When a neutral S vacancy in Ba3BPS7 in Pnma (site 4c at 0.47 0.25 0.92, S-rich) is calculated with r2SCAN+rVV10, the unrelaxed formation energy is 2.19 eV and the change of net moment is 0.0 μB.

We ran r2SCAN on the neutral point defect V(Ca) in SrCaPdO3 (strontium calcium palladium oxide) in #12 (under calcium-rich conditions) and found that its unrelaxed formation energy is 8.76 eV and its change of net moment is 0.1 μB.

We ran r2SCAN on the neutral point defect V(Ru) in B20 RuGe (under ruthenium-rich conditions) and found that its unrelaxed formation energy is 1.24 eV and its change of net moment is 0.0 μB.

We ran r2SCAN on the neutral point defect V(Ba) in BaPdSi (barium palladium silicide) in #198 (under barium-rich conditions) and found that its unrelaxed formation energy is 3.51 eV and its change of net moment is 0.0 μB.